When an aluminum–nitrogen defect pair (Al_{Ga}–Nᵢ) in wurtzite gallium mononitride [P6₃mc] (charge 0, spin 1/2, about C1 symmetry, nucleus: Ga with 4 N at 1.91 to 1.96 Å, 4.42 Å from the atom with the most spin) is calculated with HSE06, the quadrupole coupling eQVzz/h of ⁶⁹Ga is 6.77 MHz, the field-gradient asymmetry η is 0.35, the net spin on the atom (in its Voronoi cell) is 0.002 electrons, the net s spin on the atom (in its PAW sphere) is 0.001 electrons and the net p spin on the atom (in its PAW sphere) is 0.002 electrons.